DFT results

Within r²SCAN, Zn<sub>2</sub>Sr<sub>3</sub>Si<sub>2</sub> (space group C2/m) is found to have a Zn 3d orbital occupancy per atom of 10, a centre of gravity of the occupied Zn 3d states with respect to the Fermi energy of -7.50 eV, a Si 3p orbital occupancy per atom of 3.9 and a centre of gravity of the occupied Si 3p states with respect to the Fermi energy of -1.95 eV. Within r²SCAN+rVV10, Tc<sub>2</sub>OsO<sub>8</sub> (space group P-3m1) is found to have a mean atoms-in-molecules (AIM) charge on Os of 2.12 e, a mean atoms-in-molecules (AIM) charge on Tc of 2.48 e and a mean atoms-in-molecules (AIM) charge on O of -0.88 e. C15H21Br3 (space group R3) was studied in HSE, where its calculated minimum direct band gap equals 4.52 eV and its calculated band gap with SOC equals 4.47 eV. CuZrSi<sub>2</sub> (space group P4/nmm) was studied in r²SCAN (remark: metallic, and in good metals electrons carry most of the heat), where its κ<sub>el</sub> at 300 K from the Wiedemann–Franz relation equals 32 W/(m K), its Pugh ratio (K/G) equals 1.48, its P-wave velocity V<sub>P</sub> equals 6.79 km s⁻¹, its transverse wave speed c<sub>T</sub> equals 4.05 km s⁻¹, its mean acoustic wave velocity equals 4.48 km s⁻¹, its T<sub>Debye</sub> equals 535 K and its minimum lattice thermal conductivity κ<sub>min</sub> equals 1.3 W/(m K). C<sub>8</sub>H<sub>22</sub>I<sub>6</sub>N<sub>2</sub>Pb (space group P2<sub>1</sub>/c) was studied in HSE, where its calculated minimum direct band gap equals 2.80 eV, its calculated band gap with SOC equals 2.04 eV and its calculated lowest direct bandgap including spin-orbit interaction equals 2.04 eV. GaTiSb (space group P4/nmm) was studied in r²SCAN, where its magnetic moment per atom equals 0.17 Bohr magnetons per atom. CoYLa<sub>3</sub> (space group C2/m) was studied in r²SCAN, where its Co 3d orbital occupancy per atom equals 7.9 and its centre of gravity of the occupied Co 3d states with respect to the Fermi energy equals -1.94 eV. Within r²SCAN, Ru<sub>4</sub>CoSc<sub>5</sub> (space group P4/mmm) is found to have an ε<sub>2</sub>^inter(3 eV) of 14 and an ε<sub>2</sub>^inter(5 eV) of 12. Within r²SCAN, Ti10Ga6C (space group P-31m) is found to have an elastic constant C<sub>11</sub> of 263 GPa, an elastic constant C<sub>12</sub> of 94.3 GPa, an elastic constant C<sub>13</sub> of 62.0 GPa, an elastic constant C<sub>33</sub> of 226 GPa, an elastic constant C<sub>44</sub> of 90.3 GPa and an elastic constant C<sub>15</sub> of 14.8 GPa. Within r²SCAN, Mg2In (space group Immm) is found to have a width of the hyperbolic frequency range of 0.00 eV and an interband ε<sub>2</sub> averaged over 800–2500 nm of 43. K2PrErSe4 (space group P2/m) was studied in HSE (remark: 4f levels left out), where its calculated band gap equals 2.62 eV. Within r²SCAN, 119Sn Mössbauer spectroscopy of Sn<sub>3</sub>Pt<sub>4</sub>CaBa<sub>2</sub> (space group P-4m2) is found to have a ⟨δ⟩ relative to CaSnO<sub>3</sub> or SnO<sub>2</sub> of 1.74 mm/s.